hexagonal Cr1 Sb2 Ti6 (P-62m, #189) by r²SCAN → logarithmic derivative of the magnetic moment with respect to volume 6.60, bulk modulus (K) 104 GPa
monoclinic In3 La8 (C2/m, #12) by r²SCAN → logarithmic derivative of the magnetic moment with respect to volume 10.1, bulk modulus (K) 34.0 GPa
rhombohedral Co1 Ru3 Y2 (R-3m, #166) by r²SCAN → logarithmic derivative of the magnetic moment with respect to volume 2.35, bulk modulus (K) 154 GPa
tetragonal Mn2 Pd5 Sc1 (I4/mmm, #139) by r²SCAN → logarithmic derivative of the magnetic moment with respect to volume 0.38, bulk modulus (K) 148 GPa